Computed values

optB88-vdW gives CdRb4P2 (R-3m, rhombohedral) a formation energy from the elements of -0.48 eV/atom. revTPSS predicts that CuRhScSi2 (I-4m2, tetragonal) has a formation energy from the elements of -0.77 eV/atom.